Calculated properties

* amorphous InGaZnO$_{4}$ (a-InGaZnO$_{4}$), O atom (bonded to 2 In and 2 Zn; 3.44 Å from the defect) at interstitial H (charge -1; as H on metal; nearest metals Zn at 1.6 Å, In at 2.0 Å, Zn at 2.5 Å, Zn at 2.5 Å and Ga at 3.0 Å): LAK on r2SCAN geometries (remark: such values missed their lab check; a learned potential made the glass; usually not the lowest form at this charge) electric quadrupole coupling constant C_Q of the O-17 nucleus 2.00 MHz